Compound, Symmetry, Case, Method, Remark, Result
VTiCN, "P4/mmm, tetragonal", -1% [001] uniaxial strain, LDA, doubtful, strain energy E_s 1.920 meV atom⁻¹
Ba2SnTiO6, "Amm2, orthorhombic", +3% [010] uniaxial strain, PET-OMat-S (machine-learned potential), -, strain energy E_s 6.989 meV atom⁻¹; uniaxial tensile stress (negative in compression) 5.100 GPa
W3MoGeSi7, Imm2, "+2.4% biaxial strain in the (001) plane, other dimensions held", PET-OMat-S (machine-learned potential), -, strain energy E_s 22.61 meV atom⁻¹; mean biaxial stress (tension positive) 10.38 GPa
Pt2GeSi, Pmn21, -0.75% biaxial strain in the (010) plane, GGA-PBE, -, strain energy E_s 1.219 meV atom⁻¹; mean biaxial stress (tension positive) -1.489 GPa
ZrO2, "Pca2_1, orthorhombic", -2.4% [100] uniaxial strain, r²SCAN, -, strain energy E_s 6.711 meV atom⁻¹; uniaxial tensile stress (negative in compression) -7.715 GPa
Mg2CdZnO4, Pm, +0.8% biaxial strain in the (001) plane, GGA-PBEsol, -, strain energy E_s 0.683 meV atom⁻¹; mean biaxial stress (tension positive) 1.203 GPa
PbSi3C4, "P3m1, trigonal", -0.75% [11-20] uniaxial strain, GGA-PBE, -, strain energy E_s 0.731 meV atom⁻¹; uniaxial tensile stress (negative in compression) -2.567 GPa
Pt4Ni2CuAgAl8, "Imm2, orthorhombic", "(001) biaxial strain, ε = +2%", GGA-PBE, doubtful, strain energy E_s 4.154 meV atom⁻¹
KNaMgF4, "I4mm, tetragonal", "(001) biaxial strain, ε = -1.2%", GGA-PBEsol, -, strain energy E_s 1.927 meV atom⁻¹; mean biaxial stress (tension positive) -1.476 GPa
BiTaSe4, -, "sheet, -0.5% uniaxial strain in its plane, at right angles to a shortest lattice vector", PET-OMat-S (machine-learned potential), -, strain energy E_s 0.153 meV atom⁻¹; uniaxial stress (tension positive) -0.228 N/m
β-NaFeO2-type ZnGeN2, -, "(001) biaxial strain, ε = -3%", PET-OMAD-S (machine-learned potential), -, strain energy E_s 26.17 meV atom⁻¹; mean biaxial stress (tension positive) -12.76 GPa
MgZn2O3, "Imm2, orthorhombic", "ε_biax = +1.6% in the (001) plane, all other strains zero", LDA, -, strain energy E_s 5.574 meV atom⁻¹; mean biaxial stress (tension positive) 4.699 GPa
Sn6GeSi9, "R3m, rhombohedral", -0.5% [11-20] uniaxial strain, GGA-PBEsol, -, strain energy E_s 0.073 meV atom⁻¹; uniaxial tensile stress (negative in compression) -0.257 GPa
Ga2NP, "P3m1, trigonal", -1.5% [11-20] uniaxial strain, GGA-PBE, -, strain energy E_s 1.677 meV atom⁻¹; uniaxial tensile stress (negative in compression) -2.300 GPa
SiGe, Iba2, +2.4% biaxial strain in the (001) plane, Tersoff (force field), -, strain energy E_s 9.739 meV atom⁻¹; mean biaxial stress (tension positive) 3.271 GPa
TaNb7C8, "P2/m, monoclinic", "ε_biax = +2% in the (001) plane, all other strains zero", PET-OMat-S (machine-learned potential), -, strain energy E_s 17.61 meV atom⁻¹; mean biaxial stress (tension positive) 12.00 GPa
monoclinic CsHSO4, -, "uniaxial ε_[100] = -2.4%, ε_⊥ = 0", GGA-PBEsol, -, strain energy E_s 0.968 meV atom⁻¹; uniaxial tensile stress (negative in compression) -0.701 GPa
tetragonal perovskite PbTiO3, -, +2.4% [100] uniaxial strain, GGA-PBEsol, -, strain energy E_s 2.999 meV atom⁻¹; uniaxial tensile stress (negative in compression) 3.402 GPa
Zn2InAl3O8, "Cm, monoclinic", +2% [100] uniaxial strain, MACE-MPA-0 (machine-learned potential), -, strain energy E_s 3.231 meV atom⁻¹; uniaxial tensile stress (negative in compression) 4.791 GPa
Si2CN4, "Aea2, orthorhombic", "ε_biax = +2% in the (001) plane, all other strains zero", GFN1-xTB (tight binding), -, strain energy E_s 13.38 meV atom⁻¹; mean biaxial stress (tension positive) 7.208 GPa
Ag5CuSn2, "Pm, monoclinic", -1% [001] uniaxial strain, PET-MAD-S 1.6 (machine-learned potential), -, strain energy E_s 0.238 meV atom⁻¹; uniaxial tensile stress (negative in compression) -0.450 GPa
AgCuZn2, "P4/mmm, tetragonal", +4.5% [110] uniaxial strain, MACE-MPA-0 (machine-learned potential), -, strain energy E_s 4.748 meV atom⁻¹; uniaxial tensile stress (negative in compression) 2.515 GPa
Ba2ZrTiO6, P4/mmm, "+1.6% uniaxial strain along [110], other dimensions held", r²SCAN, -, strain energy E_s 3.036 meV atom⁻¹; uniaxial tensile stress (negative in compression) 4.762 GPa
MgHg3ZnTe5, "Imm2, orthorhombic", "(100) biaxial strain, ε = +0.75%", PET-OMAD-S (machine-learned potential), -, strain energy E_s 0.743 meV atom⁻¹; mean biaxial stress (tension positive) 0.480 GPa